Calculated properties

Fe3CrC2O4F12 (space group #8) by r²SCAN+rVV10 → K_0 73 GPa
β-NaN3 by G0W0 from HSE06 → minimum direct energy gap E_g from HSE06-based G₀W₀ 8.55 eV, excess of the smallest direct quasiparticle bandgap over the fundamental one in one-shot GW from HSE06 0.23 eV
YCu2Si (space group #62) by r2SCAN → theoretical density 6.29 g/cm^3, energy above the lowest-energy combination of other phases 104 meV per atom, cohesion energy 4.59 eV per atom, N(E_F) 0.40 per eV per atom
Ca2PbSnTeSe3 (space group Pmmm), start: HSE06 by G0W0 from HSE06 with spin-orbit coupling → G₀W₀ margin of the topological class 0.48 eV, signed inversion gap at the G0W0 level (negative when bands are inverted) -0.48 eV, persistent inversion energy in the single-shot GW approximation -0.48 eV
Y6Fe2Ga (space group #71) by r2SCAN → theoretical density 5.17 g/cm^3, energy above the lowest-energy combination of other phases 67 meV per atom, cohesion energy 4.22 eV per atom, N(E_F) 0.70 per eV per atom
LaFe5P3 (space group P4mm), (001) surface by r2SCAN → surface formation energy 1.03 J/m2
PdZrO3 (space group #2) by r2SCAN → theoretical density 6.71 g/cm^3, cohesion energy 6.08 eV per atom, N(E_F) 0.098 per eV per atom
(101)-oriented Ag2HgGeTe4 surface (space group #82) by r²SCAN+D4 → surface formation energy 0.32 J/m2
YMgAuO3 (space group Cm) by r2SCAN → magnetic moment 0.00 μB/atom
(001)-oriented Na3Fe2IrAs3 surface (space group #59) by r2SCAN → WF 2.09 eV
Pt3C (space group P-3m1) by r2SCAN → theoretical density 19.17 g/cm^3, energy above the lowest-energy combination of other phases 125 meV per atom, cohesion energy 6.04 eV per atom, N(E_F) 1.11 per eV per atom
ZrTi2N4 (space group #12) by r2SCAN → V/N 11.7 Å3/atom